Simulation summary

r2SCAN+rVV10 gives a parallel bilayer of WSi2N4 in AbBcBbA AbBcBbA stacking (under a vertical pressure of 8 GPa, sites lettered from the bottom, anions in capitals) (remark: not checked against measurements) an energy (enthalpy) relative to AbBcBbA BcCaCcB stacking of 219.86 meV per unit cell and an interlayer spacing between the facing atomic planes of 3.004 Å.